First-principles data

Compound, Space group, System, Method, Result, measured
farringtonite Mg3O8P2, -, temperature: 300, Boltzmann equation in the hybrid HSE06, "mean lattice thermal conductivity at 300 K by the Boltzmann equation in HSE06 6.39 W/(m K); lattice thermal conductivity in its worst direction at 300 K by the Boltzmann equation in HSE06 4.77 W/(m K); ratio of the best direction's lattice thermal conductivity to the worst's at 300 K by the Boltzmann equation in HSE06 1.74; mean width of the phonons, as a share of their frequency, at 300 K by the Boltzmann equation in HSE06 1.68 %; share of the lattice thermal conductivity that is tunnelling between modes at 300 K by the Boltzmann equation in HSE06 6.60 %", -
rhombohedral LuN2Zr, R-3m, -, "Eliashberg theory (on r2SCAN's linear response, with PBEsol's spin-orbit correction)", "Sommerfeld coefficient γ in r2SCAN, with any correction for spin-orbit coupling 3.37 mJ/(mol K²); superconducting temperature by anisotropic Eliashberg theory in r2SCAN, with any correction for spin-orbit coupling 2.8 K; electron-phonon coupling λ 0.50; superconducting temperature by isotropic Eliashberg theory in r2SCAN, with any correction for spin-orbit coupling 2.6 K; spread of the superconducting gap over the Fermi surface in r2SCAN, with any correction for spin-orbit coupling 36 %; London penetration depth without defects in r2SCAN, with any correction for spin-orbit coupling 38 nm", -
LiSiB, P63mc, -, DFT (r2SCAN), bulk modulus 119 GPa, -
monoclinic In2Se3, Cc, temperature: 300, Boltzmann equation in r2SCAN+rVV10, "mean lattice thermal conductivity at 300 K by the Boltzmann equation in r2SCAN 2.14 W/(m K); lattice thermal conductivity in its worst direction at 300 K by the Boltzmann equation in r2SCAN 1.64 W/(m K); ratio of the best direction's lattice thermal conductivity to the worst's at 300 K by the Boltzmann equation in r2SCAN 1.61; mean width of the phonons, as a share of their frequency, at 300 K by the Boltzmann equation in r2SCAN 1.57 %; share of the lattice thermal conductivity that is tunnelling between modes at 300 K by the Boltzmann equation in r2SCAN 4.09 %", In2Se3 (α): thermal conductivity 1.05 W/(m K) (300 K)
tetragonal Ga2SiTe, I-42d, -, Boltzmann equation in r2SCAN+rVV10, "share of the lattice thermal conductivity that is tunnelling between modes at 300 K by the Boltzmann equation in r2SCAN 0.82 %; ratio of the best direction's lattice thermal conductivity to the worst's at 300 K by the Boltzmann equation in r2SCAN 1.15; lattice thermal conductivity in its worst direction at 300 K by the Boltzmann equation in r2SCAN 11.12 W/(m K); mean width of the phonons, as a share of their frequency, at 300 K by the Boltzmann equation in r2SCAN 0.59 %; mean lattice thermal conductivity in r2SCAN with dispersion forces at 300 K 12.2 W/(m K)", -
orthorhombic BaGaLaO4, P2_12_12_1, (012) face, DFT (r2SCAN), surface energy 1.01 J/m2, -
monoclinic HfLi2S3, C2/m, -, DFT (r2SCAN), energy of formation -1.74 eV/atom, -
orthorhombic AlSe6Y3, Cmc2_1, -, DFT (r2SCAN), electronic permittivity by r2SCAN 6.57, -
orthorhombic NbSi, Cmcm, -, "phonons alone in r2SCAN, at 300 K", "mean free path of electrons at 300 K in r2SCAN, with any correction for spin-orbit coupling 4.1 nm; phonon-limited resistivity at 300 K 30.90 μΩ cm", -
tetragonal Cu6P5Sr2, I4/mmm, compare: mixture, BEEF-vdW, formation energy in BEEF-vdW -0.444 eV per atom; spread of the formation energy over BEEF-vdW's ensemble 0.079 eV per atom; spread of the energy above the mixture of its competing phases 17 meV per atom; share of the ensemble in which it lies below the mixture of its competing phases 40 %, -
triclinic Ca3Fe2O12Re2, P1, -, DFT (r2SCAN), shear modulus 77 GPa; Young's modulus 198 GPa, -
orthorhombic In5ZnZr6, Cmmm, (001) face, DFT (r2SCAN), surface energy 1.78 J/m2, -